DFT results

We ran Slack's formula on r2SCAN's elastic constants on Ba2Ta2O7 [Cmcm] and found that its lattice thermal conductivity at 300 K by Slack's formula is 6.1 W/(m K).
We ran Slack's formula on r2SCAN's elastic constants on marcasite-type FeP2 [Pnnm] and found that its lattice thermal conductivity at 300 K by Slack's formula is 124.4 W/(m K).